| compound | space group | system | method | remark | calculated smallest direct gap [eV] |
|---|---|---|---|---|---|
| SrSnSe<sub>2</sub> | R-3m | - | WC | - | 0.943 |
| ordered In<sub>0.5</sub>Al<sub>0.5</sub>Sb | P-4m2 | - | DFT-PBEsol | - | 0.494 |
| K<sub>2</sub>PtSe<sub>2</sub> | Immm | lattice fixed to that of K<sub>2</sub>PtS<sub>2</sub> | CAM-B3LYP | - | 5.724 |
| RbBC | P6<sub>3</sub>/mmc | - | HSEsol | - | 1.043 |
| Ba<sub>4</sub>N<sub>2</sub>HBr | R-3m | +0.75% equibiaxial strain in (0001) | DFT-HSE06 | - | 2.042 |
| ordered Si<sub>0.5</sub>Ge<sub>0.125</sub>Sn<sub>0.375</sub> | Pmm2 | +0.8% equibiaxial strain in (010) | DFT-HSE06 | doubtful | 0.490 |
| Cd<sub>2</sub>HgZn<sub>3</sub>S<sub>6</sub> | P3m1 | -1% equibiaxial strain in (10-10) | DFT-PBEsol | - | 0.818 |
| ordered Rb<sub>0.5</sub>Li<sub>0.5</sub>Br | Immm | pressurized to 1.5 GPa | DFT-HSE06 | - | 5.511 |